{"compound": "tetragonal BaTiO₃(001) thin film (space group P4mm) with platinum (001) top and bottom electrodes shorted together", "system": "17 cation layers, TiO₂-terminated, -1% biaxial strain, fcc Pt strained to match the film, abrupt interfaces, single domain", "method": "PBEsol on r2SCAN+rVV10 geometries", "remark": "not checked against measurements; sensitive to the k-mesh; carriers spilled into the film in r2SCAN+rVV10, so barriers and fields reflect a pinned band edge, not the interface", "out-of-plane electric field in the film (negative when opposite to the polarization) [MV/cm]": -2.0}